Simulation summary

AlMo3 (Pm-3n, cubic), La-on-Al substitution, chemical potentials bounded by the elemental phases or spontaneous vacancy formation, competing compounds not considered by PBEsol on r²SCAN geometries (remark: not checked against measurements) => La impurity formation energy in the Mo-rich limit, referenced to bulk La 4.23 eV, La impurity formation energy in the Al-rich limit, referenced to bulk La 5.18 eV
clean (100) surface of copper, band of the antisymmetric N-C stretch of CH3 bonded to N (mixed with the rock of CH3 bonded to N; one mode per cell) at the reacting site after the step SiMe3(NMe2) → SiMe3* + NMe2*, 1.0 nm² surface cell by PBEsol (remark: not checked against measurements; the product may have lower forms) => infrared intensity I⊥ (per cell, field perpendicular to the surface plane) 0.0 km/mol
reaction Ru(chd)* → Ru(cyclo[CH2CHCHCHCHCH])* + H* on Al/Ru-terminated RuAl(110), chd: 1,3-cyclohexadiene by harmonic transition-state theory on rev-vdW-DF2 (remark: this method missed its lab check on barriers; the barrier may be too low, as DFT didn't follow the whole path) => log10 of the forward rate coefficient in s⁻¹ at 200 °C 9.7, log10 of the forward rate coefficient in s⁻¹ at 300 °C 10.3, log10 of the forward rate coefficient in s⁻¹ at 400 °C 10.7
indium gallium oxide (amorphous, 1 In per 5 Ga), Ga atom (bonded to 4 O; 3.80 Å from the defect) at an O vacancy (charge 0; the missing O was bonded to 3 Ga; nearest metals Ga at 1.5 Å, Ga at 1.6 Å, Ga at 2.3 Å, In at 3.5 Å and Ga at 3.7 Å) by r2SCAN (remark: not checked against measurements; a learned potential made the glass; with the core hole its sign may differ) => initial-state Ga 1s core-level binding energy shift relative to the Ga average in the defect-free film 0.43 eV, Ga 1s binding energy shift in the initial-state approximation, relative to the same atom without the defect -0.12 eV
HCl-adsorbed anatase TiO2(001) (7.0 HCl/nm², initially bare), 1.28 nm² supercell by r²SCAN+rVV10 (remark: a rebuilt layer, which a real surface needn't reach; the starting surface has a lower form) => mean Bader charge of added Cl bonded to 1 H -0.38 e, d_Cl-H (avg.), added Cl bound to 1 H 1.309 angstrom
gaseous Mn(OH)(acac), name: (acetylacetonato)(hydroxo)manganese by ωB97M-V//ωB97X-D3(BJ) (remark: spin-contaminated) => C 2p character of the excess-electron orbital in the relaxed anion 61 %, O 2p character of the excess-electron orbital in the relaxed anion 18 %, H 1s character of the excess-electron orbital in the relaxed anion 9 %, Mn 3d character of the excess-electron orbital in the relaxed anion 7 %, weight of the relaxed anion's excess-electron orbital outside the span of the occupied free-atom shells 5 %, rms radius of the added electron's orbital at the anion equilibrium geometry 2.1 angstrom
WSi2 (I4/mmm), Pd migration by the vacancy mechanism, on Si's site, paired with a vacancy of Si by r2SCAN (remark: not checked against measurements; may not be converged with the cell's size) => solute–vacancy binding energy (positive = attractive) -0.32 eV
bare Co(0001), surface Co atom (bonded to 9 Co, and to O and C of the adsorbate; level with the adsorbate-free surface's top heavy atom; one of 2 alike) beside the adsorbed product of the step Mo(CO)6 → Mo(CO)5* + CO*, coverage 1.19 per nm² by r²SCAN ΔSCF on r²SCAN+rVV10 geometries (remark: its lab check passed, but had no case like this; the product may have lower forms; about the mean of a spin-split line) => EB(Co 2p3/2) − EB(substrate Co 2p3/2) -0.04 eV, Co 2p3/2 XPS shift due to initial-state effects, measured from the substrate's own peak -0.11 eV, final-state component of the Co 2p3/2 CLS (referenced to the substrate line) 0.07 eV
AlTa2C (P63/mmc, hexagonal), Ge-on-C substitution by optB86b-vdW on r²SCAN geometries (remark: not checked against measurements) => solution energy of Ge relative to bulk Ge and diamond 4.89 eV
4H-SiC (P63mc), interstitial Ru, net spin 0 μB at charge 0 and 1 μB at charge -1 by r2SCAN (remark: one charge is never the lowest (negative U); this method missed its lab check) => charge-state transition level (0/-1) referenced to the VBM 1.72 eV, charge-state transition level (0/-1) under the CBM 0.88 eV
cubic Y2O3 (Ia-3, cubic), Si–Al complex (Si_Y–Al_Y), charge +1, C1 symmetry, atom: the defect's Si, with 4 O as neighbours by r2SCAN => largest principal self-force constant with all other atoms frozen 40.3 eV/Å², self-force constant along the middle principal axis with the rest of the lattice frozen 33.6 eV/Å², self-force constant along the softest principal axis with the rest of the lattice frozen 32.3 eV/Å²
TiN(001)/amorphous HfO2/TiN(001), N atom (bonded to 6 Ti at 1.97 to 2.46 Å; 2.1 Å from the defect's centre; 4.0 Å into the electrode from the electrode's other outer plane) at interstitial O (3.2 Å into the electrode from the electrode's outer plane) in a stack by LAK ΔSCF on r²SCAN geometries (remark: atoms' shifts narrowly missed their lab check; one small model of the interface; the stack has a lower, rebuilt form) => N 1s BE (vs. EF, calibrated to one measured line) 396.25 eV, ΔBE of N 1s (reference: mean line inside the electrode, defect absent) -0.81 eV
single niobium adatom on the clean (100) surface of silicon with a p(2×2) buckled-dimer reconstruction by transition-state theory on r²SCAN+rVV10 (remark: this method missed its lab check on barriers; assumes that the spin changes freely along the path) => hop frequency per pathway in the easiest direction at 25 °C 8.8e-16 s⁻¹, hop frequency per pathway in the easiest direction at 100 °C 3.7e-10 s⁻¹, hop frequency per pathway in the easiest direction at 250 °C 0.00094 s⁻¹, hop frequency per pathway in the easiest direction at 400 °C 3.4 s⁻¹
bare Rh(111), band of the symmetric In-C stretch of CH3 bonded to In (one mode per cell) at the reacting site after the step InMe3 → InMe2* + Me*, 1.0 nm² cell by r²SCAN+rVV10 (remark: the product may have lower forms) => average length of the stretching bonds 2.199 angstrom, Cartesian interatomic force constant along the bond 7.0 eV/Å²
transition state of the gas-phase ligand exchange Hf(N(CH3)2)3Cp + SiH2Cl2 → Hf(N(CH3)2)2CpCl + SiH2ClN(CH3)2, reaction path with 2S+1 = 1 by ωB97X-D3(BJ) => breaking hafnium–nitrogen bond distance 2.53 angstrom, bond order (Mayer) of the Hf–N bond undergoing cleavage 0.24, breaking silicon–chlorine bond distance 2.20 angstrom, bond order (Mayer) of the Si–Cl bond undergoing cleavage 0.85, d(Hf–Cl) of the forming bond 2.79 angstrom, Hf–Cl Mayer bond order (forming bond) 0.37
gas-phase dissociative ionization e⁻ + SnCl2(OMe2) → SnCl(OMe2)⁺ + Cl + 2 e⁻ by CCSD(T)//ωB97X-D3(BJ) (remark: not checked against measurements) => thermochemical threshold at 0 K 10.15 eV
O vacancy near the interface of orthorhombic HfO2(100) on amorphous Al2O3, z = 4.2 Å into a-Al2O3 (z = 0 at interface 1), bonding neighbors: 3 Al by HSE06 (remark: one site in one model; not converged with the cell's size; a lower structure may be missing; this method missed its lab check) => (+2/0) charge transition level above the VBM of orthorhombic HfO2 3.76 eV, thermodynamic (+2/0) charge-state transition level below the CB minimum of orthorhombic-phase HfO2 2.27 eV, (+2/0) charge transition level above the VBM of amorphous Al2O3 3.31 eV, thermodynamic transition level (+2/0), energy below the conduction band minimum of amorphous Al2O3 2.13 eV
amorphous mixed oxide of indium, gallium and zinc in the atomic proportions 1:1:4, In atom (bonded to 5 O; 3.91 Å from the defect) at interstitial H (charge +1; as a hydroxyl; nearest metals Zn at 2.4 Å, Zn at 2.4 Å, Zn at 2.4 Å, Zn at 2.6 Å and In at 2.7 Å) by HSE06 on r²SCAN geometries (remark: such values missed their lab check, which had only other elements; a learned potential made the glass; includes a lasting rearrangement of the glass) => ¹¹⁵In quadrupolar coupling constant C_Q -192 MHz
N dangling bond (backed by two Si) near the interface of Si3N4 on the polar faces of GaN, 1.8 Å into amorphous Si3N4 from interface 2 (N face, (000-1), of GaN) by HSE06 (remark: one site in one model; shallow levels aren't counted) => thermodynamically stable charge state for EF at the GaN valence band maximum 0.00 e, lowest-energy charge state with the Fermi level at the GaN CBM -1 e
gas-phase ligand exchange Pt(CH3)2(cod) + Al(N(CH3)2)3 → Pt(N(CH3)2)(CH3)(cod) + Al(N(CH3)2)2(CH3), cod: 1,5-cyclooctadiene by ωB97X-D3(BJ) => entropy of reaction at 298 K and 1 bar 7.2 J/(mol K), ZPE contribution to the enthalpy of reaction 1.2 kJ mol⁻¹
a regular Hf-O bond near the interface of HfO2 on Si(001), 1.7 Å into the amorphous HfO2 from interface 1, the upper (001) face of Si against HfO2, total charge 0, reaction: Hf-O + NH3 → Hf-NH2 + H-O by r²SCAN + harmonic transition-state theory (remark: one path at one site in one model; the bonds that change differ from those named; only H's modes are counted; no tunnelling; not checked against measurements) => forward H/D kinetic isotope effect at 125 °C 1.6, forward H/D kinetic isotope effect at 400 °C 1.4, kinetic isotope effect on the reverse rate constant, kH/kD, at 125 °C 1.5, kinetic isotope effect on the reverse rate constant, kH/kD, at 400 °C 1.4
cubic GaAs, Ga–B complex (Ga_As–B_Ga), charge -1, spin 1/2, about Cs symmetry, nucleus: As with 4 Ga at 2.46 Å, 8.01 Å from the atom with the most spin, mean of 2 alike by r²SCAN on HSE06 geometries (remark: rough, as it's sensitive to the k-mesh) => quadrupole coupling constant e²qQ/h of ⁷⁵As -8.15 MHz
reaction of [Hf(OH)4(H2O)2] with C5H9NO2 in water to give [Hf(C5H9NO2)(OH)4(H2O)] and H2O, ligand, in any protonation state: L-prolinate by ωB97M-V/SMD//B3LYP-D4 with 12 explicit outer waters (remark: not checked against measurements, and ωB97M-V/SMD's mean absolute error on binding constants is 2.5 log units) => log Keq at 25 °C 2.0, ΔG°_rxn(25 °C) -11.6 kJ mol⁻¹
GaAlAs2 (P-4m2) doped with beryllium to 3.4×10²⁰ cm⁻³ (3.12% of the gallium sites), ordered alloy phase, periodic dopants in the neutral charge state, undoped r2SCAN lattice vectors, spin-orbit effects omitted by LAK on r²SCAN geometries (remark: the same calculation in HSE06 missed its lab check) => Moss–Burstein shift from rigid-band doping of the pure host to the same hole concentration 0.153 eV, optical m* (undoped host, RBA, same hole density p) 0.483 mₑ, unscreened ħω_p (undoped host, rigid bands, same hole concentration) 0.988 eV
initially clean m-ZrO2(001) with 2.8 HF/nm² adsorbed (rearranged structure), reaction HF(g) → HF(surface, split or whole), 1.07 nm² supercell by r²SCAN+rVV10 (remark: not checked against measurements; a rebuilt layer, which a real surface needn't reach) => mean reaction energy between zero coverage and this coverage -2.47 eV, ΔEr averaged over the coverage interval starting at 0.9 nm⁻² and ending at this coverage -2.33 eV
heavily bromine-doped In2O3 (Ia-3) with 4.17% oxygen-site substitution (1.9×10²¹ cm⁻³), periodically repeated neutral dopants, lattice constants fixed at the undoped r2SCAN values, no SOC by TASK on r²SCAN geometries (remark: not checked against measurements) => host-core-aligned shift of the valence band maximum (VBM) with doping -0.049 eV, remaining spectral weight at the top of the valence band 92 %, VBM weight on Br 2.0 %, change in CBM energy due to doping, with the host atom cores as reference -0.107 eV, CBM spectral weight 95 %, atom-projected weight of Br at the conduction band edge EC 1.8 %
zinc-blende GaSb, H–Ga complex (H_i–Ga_Sb), q = -1, point group Cs, approximately C_3v by HSE06 at r²SCAN's lattice => minimum H-Ga bond distance at the defect in the 64-site cell with one k-point 1.624 angstrom
a-SiOC with 9% C and no H, with a single Sn interstitial, defect charge +2, EF at mid-gap, mean over cells (lowest-energy site in each) by DD-PBE0 on r²SCAN geometries (remark: not checked against measurements; the glass is a bond-switching model) => E_sol vs. isolated Sn atom -1.13 eV
HfN (Fm-3m, cubic), Ir_i diffusion by r2SCAN => Bader charge on Ir at the saddle point -0.39 e, local magnetic moment on Ir in the transition state 0 Bohr magnetons, transition-state relaxation volume 26.7 Å3, shortest Ir-N interatomic distance at the saddle point 2.03 angstrom, shortest Ir-Hf interatomic distance at the saddle point 2.25 angstrom
rutile GeO2, Ru-on-Ge substitution, charge +1, spin 3/2, about D2h symmetry, nucleus: O with 3 Ge at 1.87 to 1.92 Å, 4.41 Å from the atom with the most spin, mean of 8 alike by DD-PBE0 on HSE06 geometries => a_iso(¹⁷O) -0.29 MHz, anisotropic ¹⁷O hyperfine coupling constant b (A∥ = a + 2b) -0.28 MHz, ¹⁷O quadrupolar coupling constant CQ 7.96 MHz, ∫(ρ↑ − ρ↓) dV over the atom's Voronoi cell 0.003 electrons
rutile SnO2 (P42/mnm, tetragonal), Mn-on-Sn substitution, neutral defect with 3 unpaired electrons, concentration 1 × 10²⁰ cm⁻³, T = 300 K, RTA by PBEsol (partly with r²SCAN force constants) + T-matrix and Boltzmann transport (remark: the same calculation in r2SCAN missed its lab check; leaves out scattering by the defect's spin or reorientation) => phonon frequency at 50% thermal conductivity accumulation 2.7 THz, Λph at 50% cumulative κph 67 nm
Nb2N (P-31m), La on Nb's site, rich limits set by the pure elements or spontaneous vacancies, ignoring other compounds by RPBE on r²SCAN geometries (remark: not checked against measurements) => La impurity formation energy in the Nb-rich limit, referenced to bulk La 2.61 eV, La impurity formation energy in the N-rich limit, referenced to bulk La 1.39 eV